{"formula": "[CoF3(OH)(H2O)2]⁻ in aqueous solution", "case": "octahedral, S = 0", "xc": "B3LYP-D4/C-PCM with no outer waters", "remark": "a species may have a lower form", "shortest bond length from Co to F [Å]": 1.848, "longest bond length from Co to F [Å]": 1.865, "bond length from Co to hydroxide [Å]": 1.855, "shortest bond length from Co to water [Å]": 1.975, "longest bond length from Co to water [Å]": 2.015}